DFT (r2SCAN) run on Li₁₅Si₄ in I4̄3d, #220, neutral Li-site vacancy (V_Li) (13-fold site), 38-atom cell (remark: doubtful) finished: electronic DOS in a window of about ±0.4 eV centered on the Fermi energy = 0.288 states/eV per atom
DFT-PBE run on ordered AlAs₀.₅P₀.₅ in P4̄m2, #115 finished: atomic volume = 22.1 Å³/atom
DFT (r2SCAN) run on Sb₃GaSe₄Te₂, neutral Sb-site vacancy (V_Sb) (site 2 of 3) in a sheet, 20-atom cell (remark: doubtful) finished: work function Φ = 5.52 eV
DFT-PBE run on Zr₂SnSiO₈ in I4̄m2, #119, (100) slab, 6.8 Å film finished: average nearest-neighbour interatomic distance = 1.858 Å, film thickness measured between the outermost atomic centers = 6.041 Å, smallest interatomic separation = 1.609 Å
DFT-PBE run on ordered KBr₀.₇₅Cl₀.₂₅ in Im3̄m, #229 finished: atomic volume = 31.8 Å³/atom
PET-OMat-S (machine-learned potential) run on Pd₂PtNi₃Ge₂Si in Pm, #6 finished: bulk modulus = 164 GPa
r2SCAN+D3(BJ) run on Sb₂S₃ in C2/m, #12, Mg substitutional on Sb (Mg_Sb) (3-fold site), 1 in 12 finished: substitution energy E_sub = -1.62 eV
DFT-PBEsol run on Pt₃NiAl₆ in P3m1, #156, (112̄0) slab, 8.3 Å film finished: work function Φ = 4.81 eV